First-principles data

| Formula | Space group | Functional | Result |
|---|---|---|---|
| monoclinic Al2TaW | Pm | r2SCAN meta-GGA | absorption of a small sphere in water (400 to 700 nm) 10 μm²/μm³; absorption of a small sphere in water (700 to 1350 nm) 4.5 μm²/μm³ |
| tetragonal Co3CrN4 | I-42m | r2SCAN meta-GGA | net magnetic moment 0.13 μB/atom |